DFT results

With MACE-MPA-0 (machine-learned potential), we obtain for MoB (I41/amd) (+1.6% biaxial strain in the (100) plane, other dimensions held) a softest optical mode frequency at q = 0 (negative if unstable) of 129.1 1/cm.

Calculations on InAl5P3Sb3 (P3m1, #156) with MACE-MPA-0 (machine-learned potential) yield a softest optical mode frequency at q = 0 (negative if unstable) of 31.12 1/cm.

Calculations on CdLa2VO6 (R-3, #148) (on the lattice of MgLa2VO6) with PET-OMat-S (machine-learned potential) yield a softest optical mode frequency at q = 0 (negative if unstable) of -63.21 1/cm.

With r2SCAN, we obtain for Mg2Cd2ZnSe5 (Imm2) a softest optical mode frequency at q = 0 (negative if unstable) of 36.53 1/cm, an average lattice thermal conductivity at 300 K of 5.964 W/(m·K) and a directionally averaged lattice thermal conductivity at 300 K without isotope scattering of 6.147 W/(m·K).

With r2SCAN+rVV10, we obtain for Fe2Ga2S5 (P-3m1, #164) (-1.2% uniaxial strain along [11-20]) (remark: not the ground state) a softest optical mode frequency at q = 0 (negative if unstable) of -416.9 1/cm.

Calculations on Mg4STe3 (Cm, #8) (-2% biaxial strain in the (001) plane) with r2SCAN yield a softest optical mode frequency at q = 0 (negative if unstable) of 41.42 1/cm, an ε∞ (isotropic average) of 4.792 and a zero-frequency electronic refractive index (directional average) of 2.189.

With PBEsol, we obtain for ZnLaSn (I4/mmm) a softest optical mode frequency at q = 0 (negative if unstable) of 31.15 1/cm, a phonon-induced electrical resistivity parallel to the basal plane at 300 K of 84.40 μΩ-cm, an e-ph resistivity at 300 K (I ∥ c) of 128.9 μΩ-cm, an electron-phonon coupling constant λ of 0.648 and an electron mean free path λ (300 K) of 3.266 nm.

Calculations on SrCaNCl (P63mc, #186) with r2SCAN+D4 yield a softest optical mode frequency at q = 0 (negative if unstable) of 51.99 1/cm, an ε∞ (isotropic average) of 4.302, a zero-frequency electronic refractive index (directional average) of 2.074 and a signed birefringence (nε − nω) of -0.092.

Calculations on Ni2CuGa3 (P-3m1, #164) (on the lattice of Ni2CuAl3) with PBEsol yield a softest optical mode frequency at q = 0 (negative if unstable) of 91.50 1/cm.

Calculations on CaMgSbI (R-3m, #166) with PET-OMat-S+D3(BJ) (machine-learned potential) yield a softest optical mode frequency at q = 0 (negative if unstable) of 36.60 1/cm.

With r2SCAN, we obtain for Sr2AgAuNi2Si4 (C222, #21) a softest optical mode frequency at q = 0 (negative if unstable) of 55.58 1/cm.

With GFN1-xTB (tight binding), we obtain for In4P3Sb (Amm2) a softest optical mode frequency at q = 0 (negative if unstable) of -31.62 1/cm.